According to r2SCAN+rVV10, TiNF (space group Pmmn) has a F<sub>vib</sub> including zero-point energy at 50 K of 70 meV/atom, a F<sub>vib</sub> including zero-point energy at 100 K of 68 meV/atom, a F<sub>vib</sub> including zero-point energy at 200 K of 61 meV/atom, a F<sub>vib</sub> including zero-point energy at 298 K of 46 meV/atom, a F<sub>vib</sub> including zero-point energy at 600 K of -35 meV/atom and a F<sub>vib</sub> including zero-point energy at 1000 K of -198 meV/atom. At the r2SCAN meta-GGA level, BaMg5As4 (space group P-3m1) shows a F<sub>vib</sub> including zero-point energy at 50 K of 32 meV/atom, a F<sub>vib</sub> including zero-point energy at 100 K of 28 meV/atom, a F<sub>vib</sub> including zero-point energy at 200 K of 10 meV/atom, a F<sub>vib</sub> including zero-point energy at 298 K of -19 meV/atom, a F<sub>vib</sub> including zero-point energy at 600 K of -152 meV/atom and a F<sub>vib</sub> including zero-point energy at 1000 K of -386 meV/atom. According to r2SCAN meta-GGA, ZnGa2Se2S2 (space group C2) has a F<sub>vib</sub> including zero-point energy at 50 K of 35 meV/atom, a F<sub>vib</sub> including zero-point energy at 100 K of 32 meV/atom, a F<sub>vib</sub> including zero-point energy at 200 K of 14 meV/atom, a F<sub>vib</sub> including zero-point energy at 298 K of -14 meV/atom, a F<sub>vib</sub> including zero-point energy at 600 K of -142 meV/atom and a F<sub>vib</sub> including zero-point energy at 1000 K of -371 meV/atom. According to r2SCAN meta-GGA, Tl<sub>2</sub>Ti(IO<sub>3</sub>)<sub>6</sub> (space group R-3) has a F<sub>vib</sub> including zero-point energy at 50 K of 59 meV/atom, a F<sub>vib</sub> including zero-point energy at 100 K of 55 meV/atom, a F<sub>vib</sub> including zero-point energy at 200 K of 40 meV/atom, a F<sub>vib</sub> including zero-point energy at 298 K of 16 meV/atom, a F<sub>vib</sub> including zero-point energy at 600 K of -93 meV/atom and a F<sub>vib</sub> including zero-point energy at 1000 K of -293 meV/atom. According to r2SCAN meta-GGA, TbCr<sub>4</sub>Al<sub>8</sub> (space group I4/mmm) has a F<sub>vib</sub> including zero-point energy at 50 K of 44 meV/atom, a F<sub>vib</sub> including zero-point energy at 100 K of 42 meV/atom, a F<sub>vib</sub> including zero-point energy at 200 K of 30 meV/atom, a F<sub>vib</sub> including zero-point energy at 298 K of 9 meV/atom, a F<sub>vib</sub> including zero-point energy at 600 K of -98 meV/atom and a F<sub>vib</sub> including zero-point energy at 1000 K of -297 meV/atom. According to r2SCAN meta-GGA, Ca2(PO4)Cl (space group Pbcm) has a F<sub>vib</sub> including zero-point energy at 50 K of 74 meV/atom, a F<sub>vib</sub> including zero-point energy at 100 K of 73 meV/atom, a F<sub>vib</sub> including zero-point energy at 200 K of 63 meV/atom, a F<sub>vib</sub> including zero-point energy at 298 K of 46 meV/atom, a F<sub>vib</sub> including zero-point energy at 600 K of -41 meV/atom and a F<sub>vib</sub> including zero-point energy at 1000 K of -210 meV/atom. At the r2SCAN+rVV10 level, Rb<sub>2</sub>LuScS<sub>4</sub> (space group P-3m1) shows a F<sub>vib</sub> including zero-point energy at 50 K of 32 meV/atom, a F<sub>vib</sub> including zero-point energy at 100 K of 28 meV/atom, a F<sub>vib</sub> including zero-point energy at 200 K of 9 meV/atom, a F<sub>vib</sub> including zero-point energy at 298 K of -20 meV/atom, a F<sub>vib</sub> including zero-point energy at 600 K of -154 meV/atom and a F<sub>vib</sub> including zero-point energy at 1000 K of -390 meV/atom. According to r2SCAN meta-GGA, CuNO<sub>3</sub> (space group R-3c) has a F<sub>vib</sub> including zero-point energy at 50 K of 87 meV/atom, a F<sub>vib</sub> including zero-point energy at 100 K of 85 meV/atom, a F<sub>vib</sub> including zero-point energy at 200 K of 73 meV/atom, a F<sub>vib</sub> including zero-point energy at 298 K of 55 meV/atom, a F<sub>vib</sub> including zero-point energy at 600 K of -34 meV/atom and a F<sub>vib</sub> including zero-point energy at 1000 K of -204 meV/atom. According to r2SCAN+rVV10, GeAs<sub>2</sub>Te<sub>4</sub> (space group Pnma) has a F<sub>vib</sub> including zero-point energy at 50 K of 18 meV/atom, a F<sub>vib</sub> including zero-point energy at 100 K of 11 meV/atom, a F<sub>vib</sub> including zero-point energy at 200 K of -19 meV/atom, a F<sub>vib</sub> including zero-point energy at 298 K of -60 meV/atom, a F<sub>vib</sub> including zero-point energy at 600 K of -231 meV/atom and a F<sub>vib</sub> including zero-point energy at 1000 K of -518 meV/atom. According to r2SCAN+rVV10, K<sub>6</sub>MnS<sub>4</sub> (space group P6<sub>3</sub>mc) has a F<sub>vib</sub> including zero-point energy at 50 K of 26 meV/atom, a F<sub>vib</sub> including zero-point energy at 100 K of 22 meV/atom, a F<sub>vib</sub> including zero-point energy at 200 K of 0.0 meV/atom, a F<sub>vib</sub> including zero-point energy at 298 K of -33 meV/atom, a F<sub>vib</sub> including zero-point energy at 600 K of -177 meV/atom and a F<sub>vib</sub> including zero-point energy at 1000 K of -429 meV/atom. According to r2SCAN+U, BiMgCo<sub>3</sub>O<sub>8</sub> (space group R-3m) has a F<sub>vib</sub> including zero-point energy at 50 K of 79 meV/atom, a F<sub>vib</sub> including zero-point energy at 100 K of 78 meV/atom, a F<sub>vib</sub> including zero-point energy at 200 K of 72 meV/atom, a F<sub>vib</sub> including zero-point energy at 298 K of 61 meV/atom, a F<sub>vib</sub> including zero-point energy at 600 K of -8 meV/atom and a F<sub>vib</sub> including zero-point energy at 1000 K of -154 meV/atom. At the r2SCAN meta-GGA level, SrY<sub>2</sub>O<sub>4</sub> (space group Fd-3m) shows a F<sub>vib</sub> including zero-point energy at 50 K of 54 meV/atom, a F<sub>vib</sub> including zero-point energy at 100 K of 53 meV/atom, a F<sub>vib</sub> including zero-point energy at 200 K of 42 meV/atom, a F<sub>vib</sub> including zero-point energy at 298 K of 24 meV/atom, a F<sub>vib</sub> including zero-point energy at 600 K of -73 meV/atom and a F<sub>vib</sub> including zero-point energy at 1000 K of -257 meV/atom. At the r2SCAN+U+rVV10 level, CoMnO<sub>4</sub> (space group Pmc2<sub>1</sub>) shows a F<sub>vib</sub> including zero-point energy at 50 K of 83 meV/atom, a F<sub>vib</sub> including zero-point energy at 100 K of 82 meV/atom, a F<sub>vib</sub> including zero-point energy at 200 K of 77 meV/atom, a F<sub>vib</sub> including zero-point energy at 298 K of 67 meV/atom, a F<sub>vib</sub> including zero-point energy at 600 K of 1 meV/atom and a F<sub>vib</sub> including zero-point energy at 1000 K of -139 meV/atom. According to r2SCAN meta-GGA, α-WB (space group I4<sub>1</sub>/amd) has a F<sub>vib</sub> including zero-point energy at 50 K of 68 meV/atom, a F<sub>vib</sub> including zero-point energy at 100 K of 67 meV/atom, a F<sub>vib</sub> including zero-point energy at 200 K of 57 meV/atom, a F<sub>vib</sub> including zero-point energy at 298 K of 41 meV/atom, a F<sub>vib</sub> including zero-point energy at 600 K of -46 meV/atom and a F<sub>vib</sub> including zero-point energy at 1000 K of -216 meV/atom. According to r2SCAN+rVV10, ordered BaTe<sub>0.75</sub>Se<sub>0.25</sub> (space group Pmmm) has a F<sub>vib</sub> including zero-point energy at 50 K of 14 meV/atom, a F<sub>vib</sub> including zero-point energy at 100 K of 5 meV/atom, a F<sub>vib</sub> including zero-point energy at 200 K of -28 meV/atom, a F<sub>vib</sub> including zero-point energy at 298 K of -73 meV/atom, a F<sub>vib</sub> including zero-point energy at 600 K of -256 meV/atom and a F<sub>vib</sub> including zero-point energy at 1000 K of -558 meV/atom. At the r2SCAN+U level, Ba<sub>3</sub>NiRu<sub>2</sub>O<sub>9</sub> (space group P6<sub>3</sub>/mmc) shows a F<sub>vib</sub> including zero-point energy at 50 K of 56 meV/atom, a F<sub>vib</sub> including zero-point energy at 100 K of 54 meV/atom, a F<sub>vib</sub> including zero-point energy at 200 K of 42 meV/atom, a F<sub>vib</sub> including zero-point energy at 298 K of 22 meV/atom, a F<sub>vib</sub> including zero-point energy at 600 K of -78 meV/atom and a F<sub>vib</sub> including zero-point energy at 1000 K of -267 meV/atom. At the r2SCAN meta-GGA level, Sc2SiS (space group R-3m) shows a F<sub>vib</sub> including zero-point energy at 50 K of 43 meV/atom, a F<sub>vib</sub> including zero-point energy at 100 K of 42 meV/atom, a F<sub>vib</sub> including zero-point energy at 200 K of 30 meV/atom, a F<sub>vib</sub> including zero-point energy at 298 K of 9 meV/atom, a F<sub>vib</sub> including zero-point energy at 600 K of -98 meV/atom and a F<sub>vib</sub> including zero-point energy at 1000 K of -297 meV/atom. According to r2SCAN+rVV10, Rb<sub>2</sub>In<sub>2</sub>As<sub>2</sub>O (space group C2/m) has a F<sub>vib</sub> including zero-point energy at 50 K of 25 meV/atom, a F<sub>vib</sub> including zero-point energy at 100 K of 19 meV/atom, a F<sub>vib</sub> including zero-point energy at 200 K of -6 meV/atom, a F<sub>vib</sub> including zero-point energy at 298 K of -43 meV/atom, a F<sub>vib</sub> including zero-point energy at 600 K of -198 meV/atom and a F<sub>vib</sub> including zero-point energy at 1000 K of -463 meV/atom. According to r2SCAN+U, CrSb<sub>3</sub>(PO<sub>4</sub>)<sub>6</sub> (space group R3) has a F<sub>vib</sub> including zero-point energy at 50 K of 96 meV/atom, a F<sub>vib</sub> including zero-point energy at 100 K of 95 meV/atom, a F<sub>vib</sub> including zero-point energy at 200 K of 88 meV/atom, a F<sub>vib</sub> including zero-point energy at 298 K of 76 meV/atom, a F<sub>vib</sub> including zero-point energy at 600 K of 6 meV/atom and a F<sub>vib</sub> including zero-point energy at 1000 K of -136 meV/atom. At the r2SCAN meta-GGA level, YPdIn (space group P-62m) shows a F<sub>vib</sub> including zero-point energy at 50 K of 20 meV/atom, a F<sub>vib</sub> including zero-point energy at 100 K of 14 meV/atom, a F<sub>vib</sub> including zero-point energy at 200 K of -12 meV/atom, a F<sub>vib</sub> including zero-point energy at 298 K of -50 meV/atom, a F<sub>vib</sub> including zero-point energy at 600 K of -210 meV/atom and a F<sub>vib</sub> including zero-point energy at 1000 K of -482 meV/atom. According to r2SCAN+U, MnSeO<sub>4</sub> (space group Cmcm) has a F<sub>vib</sub> including zero-point energy at 50 K of 71 meV/atom, a F<sub>vib</sub> including zero-point energy at 100 K of 69 meV/atom, a F<sub>vib</sub> including zero-point energy at 200 K of 58 meV/atom, a F<sub>vib</sub> including zero-point energy at 298 K of 41 meV/atom, a F<sub>vib</sub> including zero-point energy at 600 K of -49 meV/atom and a F<sub>vib</sub> including zero-point energy at 1000 K of -222 meV/atom. At the r2SCAN+rVV10 level, KInBr<sub>3</sub> (space group P-3) shows a F<sub>vib</sub> including zero-point energy at 50 K of 16 meV/atom, a F<sub>vib</sub> including zero-point energy at 100 K of 7 meV/atom, a F<sub>vib</sub> including zero-point energy at 200 K of -26 meV/atom, a F<sub>vib</sub> including zero-point energy at 298 K of -70 meV/atom, a F<sub>vib</sub> including zero-point energy at 600 K of -251 meV/atom and a F<sub>vib</sub> including zero-point energy at 1000 K of -551 meV/atom. At the r2SCAN meta-GGA level, rock-salt GaTe shows a F<sub>vib</sub> including zero-point energy at 50 K of 16 meV/atom, a F<sub>vib</sub> including zero-point energy at 100 K of 8 meV/atom, a F<sub>vib</sub> including zero-point energy at 200 K of -23 meV/atom, a F<sub>vib</sub> including zero-point energy at 298 K of -66 meV/atom, a F<sub>vib</sub> including zero-point energy at 600 K of -243 meV/atom and a F<sub>vib</sub> including zero-point energy at 1000 K of -537 meV/atom. According to r2SCAN+U, Cr(BF<sub>4</sub>)F (space group C2/c) has a F<sub>vib</sub> including zero-point energy at 50 K of 74 meV/atom, a F<sub>vib</sub> including zero-point energy at 100 K of 71 meV/atom, a F<sub>vib</sub> including zero-point energy at 200 K of 57 meV/atom, a F<sub>vib</sub> including zero-point energy at 298 K of 36 meV/atom, a F<sub>vib</sub> including zero-point energy at 600 K of -63 meV/atom and a F<sub>vib</sub> including zero-point energy at 1000 K of -247 meV/atom. At the r2SCAN meta-GGA level, NaCl-type TbN shows a F<sub>vib</sub> including zero-point energy at 50 K of 49 meV/atom, a F<sub>vib</sub> including zero-point energy at 100 K of 47 meV/atom, a F<sub>vib</sub> including zero-point energy at 200 K of 34 meV/atom, a F<sub>vib</sub> including zero-point energy at 298 K of 12 meV/atom, a F<sub>vib</sub> including zero-point energy at 600 K of -94 meV/atom and a F<sub>vib</sub> including zero-point energy at 1000 K of -292 meV/atom. At the r2SCAN meta-GGA level, Ba<sub>2</sub>La<sub>2</sub>O<sub>5</sub> (space group Pnma) shows a F<sub>vib</sub> including zero-point energy at 50 K of 38 meV/atom, a F<sub>vib</sub> including zero-point energy at 100 K of 34 meV/atom, a F<sub>vib</sub> including zero-point energy at 200 K of 16 meV/atom, a F<sub>vib</sub> including zero-point energy at 298 K of -12 meV/atom, a F<sub>vib</sub> including zero-point energy at 600 K of -139 meV/atom and a F<sub>vib</sub> including zero-point energy at 1000 K of -366 meV/atom. At the r2SCAN meta-GGA level, CoP (space group Pnma) shows a F<sub>vib</sub> including zero-point energy at 50 K of 51 meV/atom, a F<sub>vib</sub> including zero-point energy at 100 K of 50 meV/atom, a F<sub>vib</sub> including zero-point energy at 200 K of 40 meV/atom, a F<sub>vib</sub> including zero-point energy at 298 K of 22 meV/atom, a F<sub>vib</sub> including zero-point energy at 600 K of -73 meV/atom and a F<sub>vib</sub> including zero-point energy at 1000 K of -257 meV/atom. At the r2SCAN+rVV10 level, ScSe<sub>3</sub> (space group Cmcm) shows a F<sub>vib</sub> including zero-point energy at 50 K of 27 meV/atom, a F<sub>vib</sub> including zero-point energy at 100 K of 23 meV/atom, a F<sub>vib</sub> including zero-point energy at 200 K of 2 meV/atom, a F<sub>vib</sub> including zero-point energy at 298 K of -30 meV/atom, a F<sub>vib</sub> including zero-point energy at 600 K of -171 meV/atom and a F<sub>vib</sub> including zero-point energy at 1000 K of -419 meV/atom. At the r2SCAN meta-GGA level, CaSeO<sub>4</sub> (space group Cmce) shows a F<sub>vib</sub> including zero-point energy at 50 K of 72 meV/atom, a F<sub>vib</sub> including zero-point energy at 100 K of 70 meV/atom, a F<sub>vib</sub> including zero-point energy at 200 K of 60 meV/atom, a F<sub>vib</sub> including zero-point energy at 298 K of 43 meV/atom, a F<sub>vib</sub> including zero-point energy at 600 K of -46 meV/atom and a F<sub>vib</sub> including zero-point energy at 1000 K of -218 meV/atom. According to r2SCAN+rVV10, Mg2TeSe (space group I-42d) has a F<sub>vib</sub> including zero-point energy at 50 K of 32 meV/atom, a F<sub>vib</sub> including zero-point energy at 100 K of 27 meV/atom, a F<sub>vib</sub> including zero-point energy at 200 K of 6 meV/atom, a F<sub>vib</sub> including zero-point energy at 298 K of -25 meV/atom, a F<sub>vib</sub> including zero-point energy at 600 K of -163 meV/atom and a F<sub>vib</sub> including zero-point energy at 1000 K of -406 meV/atom. According to r2SCAN+rVV10, Hg2SnSiAs4 (space group I-4) has a F<sub>vib</sub> including zero-point energy at 50 K of 28 meV/atom, a F<sub>vib</sub> including zero-point energy at 100 K of 21 meV/atom, a F<sub>vib</sub> including zero-point energy at 200 K of -5 meV/atom, a F<sub>vib</sub> including zero-point energy at 298 K of -41 meV/atom, a F<sub>vib</sub> including zero-point energy at 600 K of -195 meV/atom and a F<sub>vib</sub> including zero-point energy at 1000 K of -458 meV/atom. According to r2SCAN meta-GGA, Ca<sub>3</sub>Ga<sub>3</sub>SbSi<sub>2</sub>O<sub>14</sub> (space group P321) has a F<sub>vib</sub> including zero-point energy at 50 K of 76 meV/atom, a F<sub>vib</sub> including zero-point energy at 100 K of 75 meV/atom, a F<sub>vib</sub> including zero-point energy at 200 K of 66 meV/atom, a F<sub>vib</sub> including zero-point energy at 298 K of 50 meV/atom, a F<sub>vib</sub> including zero-point energy at 600 K of -33 meV/atom and a F<sub>vib</sub> including zero-point energy at 1000 K of -196 meV/atom.